LDA predicts that monoclinic GaVS2Se2 (space group Pm, monoclinic) (remark: doubtful) has a largest local spin magnetic moment μ_spin of 0.000 μB.

SCAN predicts that rhombohedral ScBi2FeO6 (space group R3, rhombohedral) (uniaxial [0001] strain of +1.5%, laterally clamped) (remark: not the ground state) has a largest local spin magnetic moment μ_spin of 4.100 μB.